{"compound": "amorphous SiO2 with 4.1 OH per nm²", "system": "band of the rock of CH2 bonded to C and N (mixed with the rock of CH3 bonded to C; one mode per cell) at the reacting site after the step (O)2Hf(NEtMe)2* + H2O → (O)2Hf(NEtMe)(OH)* + HNEtMe (earlier: Hf(NEtMe)4 binds at O-H and loses NEtMe as HNEtMe, then the grafted group loses NEtMe as HNEtMe to another O-H), 1.5 nm² cell", "method": "r²SCAN+rVV10", "remark": "not checked against measurements; one small patch, and a learned potential made the glass; the product may have lower forms", "infrared band strength per cell for out-of-plane polarisation [km/mol]": 0.0}